Compound & System & Functional & Remark & Potential energy V (zero for the slab at rest with the projectile far away) [eV] \\
\hline
Si(110), with one H on each top Si atom & one impact of a neutral 25 eV Ar atom, incident along the normal, aimed at a point 0.1 Å from the highest Si atom, on a line that passes 0.91 Å from H 1.2 Å above the top and 0.10 Å from Si at the top, slab at 0 K, at the moment of the greatest force on the projectile & r2SCAN meta-GGA & not checked against measurements; one trajectory, not a mean & 12.69 \\
monoclinic-phase HfO2(-111) without adsorbates & one impact of a neutral 25 eV Ar atom, impact at θ_i = 55°, aimed 1.80 Å off Hf lying 1.2 Å below the top and 1.58 Å off O lying 0.4 Å below the top, slab held at 0 K, at the moment of strongest force on the projectile & r²SCAN+rVV10 on r²SCAN geometries & not checked against measurements; one trajectory, not a mean & 9.45 \\